When L10 FeNi (110) in P4/mmm, #123 (t$_{film}$ = 5.3 Å) is calculated with PBEsol, the magnetic moment is 1.73 μB per atom.
We ran revPBE on bcc Fe in Im-3m and found that its magnetic moment is 2.14 μB per atom. Experiment gives it a saturation moment per atom of 2.2 μB (bcc).
We ran PBEsol on B20 iron monosilicide (001) (t$_{film}$ = 11.1 Å) and found that its magnetic moment is 0.20 μB per atom.
We ran PBE on AlNiMnSi (110) in F$\bar{4}$3m, #216 (t$_{film}$ = 6.0 Å) (remark: doubtful) and found that its magnetic moment is 0.50 μB per atom.
We ran PBE on the (10-10) surface of RhCo in P63/mmc (9.2 Å film) and found that its magnetic moment is 1.24 μB per atom.
When VTaO4 in I41md is calculated with SCAN, the magnetic moment is 0.33 μB per atom.
We ran PBE on NiAs$_2$O$_6$ (11$\bar{2}$0) in P$\bar{3}$1m, #162 (t$_{film}$ = 9.7 Å) and found that its magnetic moment is 0.22 μB per atom.
When SnVS$_2$Se$_2$ in Pm, #6 is calculated with LDA, the magnetic moment is 0.08 μB per atom.
We ran PBE on the (111) surface of L12 Pt3Ni in Pm-3m (6.7 Å film) (remark: not the ground state) and found that its magnetic moment is 0.44 μB per atom.
We ran BLYP on NiCoFe (100) in I4mm, #107 (t$_{film}$ = 3.7 Å) and found that its magnetic moment is 1.75 μB per atom.
When iron monoxide in P4$_2$/mmc, #131 is calculated with PBEsol (remark: not the ground state), the magnetic moment is 1.07 μB per atom.
We ran PBE on Hf2CrCN2 in I4mm and found that its magnetic moment is 0.44 μB per atom.
We ran LDA on L12 Ni$_3$Pt (111) in Pm$\bar{3}$m, #221 (t$_{film}$ = 4.2 Å) and found that its magnetic moment is 0.64 μB per atom.
When PdPtFe$_2$ (110) in P4/mmm, #123 (t$_{film}$ = 5.8 Å) is calculated with PBE, the magnetic moment is 1.74 μB per atom.
When hcp nickel (10$\bar{1}$0) in P6$_3$/mmc, #194 (t$_{film}$ = 4.3 Å) is calculated with PBE, the magnetic moment is 0.71 μB per atom.
When InCuAuCo in F$\bar{4}$3m, #216 is calculated with LDA (remark: doubtful), the magnetic moment is 0.03 μB per atom.